Computed values

With PBEsol, we obtain for the Ta_Nb defect in monoclinic N3 Nb1 Sr2 (C2/c) (on 1 of 4 sublattice sites) a substitution energy of -0.33 eV.
Calculations on the Cl_Te defect in orthorhombic Cd1 Cu2 Se2 Sn1 Te2 (Fmm2) (on 1 of 8 sublattice sites) with PBEsol yield a substitution energy of -0.49 eV.